O vacancy with 2 added H atoms near the amorphous HfO2/amorphous In2O3 interface (d_int = 1.0 Å (in a-HfO2, from interface #1)) was studied in hybrid DFT (HSE06) (remark: one site in one model; one charge is only metastable; the passivant doesn't stay bonded at the defect; this method missed its lab check), where its transition level above valence band of amorphous In2O3 (+4/+2) equals 2.46 eV.